At the spin-polarized r2SCAN+rVV10 on geometries relaxed without spin level, a shorted capacitor of polar (Pca21) Hf0.5Zr0.5O2 (001) between RuAl(110) electrodes (8 cation planes thick, ordered alloy, CsCl-type RuAl strained to fit the film, abrupt single-domain model, polarization counted from cubic fluorite, with 1/2 O removed for each outermost cation at its top interface, polarized away from the top interface) (remark: not checked against measurements; includes any change in the interface's reconstruction) shows a formation energy of the O-deficient interface from the stoichiometric one, referenced to O2 at 0 K without correction of 3.92 eV per O removed. At the PBEsol on r2SCAN+rVV10 geometries level, a shorted capacitor of polar (Pca21) Hf0.5Zr0.5O2 (111) between Rh(111) electrodes (6 cation planes thick, ordered alloy, fcc Rh strained to fit the film, abrupt single-domain model, polarization counted from cubic fluorite, with 1/2 O removed for each outermost cation at its top interface, polarized away from the top interface) (remark: not checked against measurements; includes any change in the interface's reconstruction) shows a formation energy of the O-deficient interface from the stoichiometric one, referenced to O2 at 0 K without correction of 3.12 eV per O removed.